First-principles data

formula; space group; case; functional; 1D u_rms (Ag, 298 K, PBEsol) [Å]
Ag2YLaTe4; P-3m1, no. 164; element: Ag; PBEsol, harmonic; 0.152
Ag2BaS2; P-3m1, no. 164; element: Ag; PBEsol, harmonic; 0.144
AgBiTe2 (silver bismuth telluride); Fd-3m, no. 227; element: Ag; PBEsol, harmonic; 0.144